According to r2SCAN, Y4AuSe3 (Cmmm) has an average QTAIM atomic volume of Y of 16.0 Å3, an average QTAIM atomic volume of Au of 36.4 Å3 and an average QTAIM atomic volume of Se of 32.3 Å3.
According to r2SCAN+rVV10, Cs3Nd2HoTe6 (C2/m, No. 12) has an average QTAIM atomic volume of Cs of 40.2 Å3, an average QTAIM atomic volume of Nd of 21.7 Å3, an average QTAIM atomic volume of Ho of 17.8 Å3 and an average QTAIM atomic volume of Te of 50.0 Å3.
At the r2SCAN+rVV10 level, NbSeS (P-3m1, No. 164) shows an average QTAIM atomic volume of Nb of 13.3 Å3, an average QTAIM atomic volume of Se of 26.3 Å3 and an average QTAIM atomic volume of S of 23.4 Å3.
According to r2SCAN, Rh3Zn2Ga (P-3m1, No. 164) has an average QTAIM atomic volume of Rh of 16.2 Å3, an average QTAIM atomic volume of Zn of 10.3 Å3 and an average QTAIM atomic volume of Ga of 10.8 Å3.
At the r2SCAN+rVV10 level, Ba2LaGaS5 (Cmc21, No. 36) shows an average QTAIM atomic volume of Ba of 26.2 Å3, an average QTAIM atomic volume of La of 21.1 Å3, an average QTAIM atomic volume of Ga of 13.1 Å3 and an average QTAIM atomic volume of S of 31.7 Å3.
According to r2SCAN, CsPO2F2 (Pnma, No. 62) has an average QTAIM atomic volume of Cs of 36.4 Å3, an average QTAIM atomic volume of P of 3.1 Å3, an average QTAIM atomic volume of O of 20.0 Å3 and an average QTAIM atomic volume of F of 17.1 Å3.
At the r2SCAN level, SrAlB3O7 (Cmme, No. 67) shows an average QTAIM atomic volume of Sr of 15.5 Å3, an average QTAIM atomic volume of Al of 3.3 Å3, an average QTAIM atomic volume of B of 1.2 Å3 and an average QTAIM atomic volume of O of 11.9 Å3.
According to r2SCAN+rVV10, CrSb2Se4 (C2/m) has an average QTAIM atomic volume of Cr of 12.1 Å3, an average QTAIM atomic volume of Sb of 24.0 Å3 and an average QTAIM atomic volume of Se of 29.6 Å3.